Simulation summary

1. ordered Li3Ta0.5Nb0.5O4 (space group Pm, #6): r2SCAN energy of mixing ΔE_mix (reference states: Li3NbO4 and Li3TaO4, both in space group Pmn21) 0.009 meV/atom